Computed values

trigonal W7Te12S14 in P3, No. 143; r2SCAN; formation energy: -0.5 eV per atom